r²SCAN+rVV10 gives C2H6NaO3PSe [P2_1/c] a ratio of bulk to shear moduli (K/G) of 1.45, a longitudinal sound velocity of 2.89 km s⁻¹, a S-wave velocity VS of 1.73 km s⁻¹, a Debye sound velocity vD of 1.92 km s⁻¹, a characteristic Debye temperature Θ of 255 K and a glass limit of κ_lat of 0.71 W/(m·K).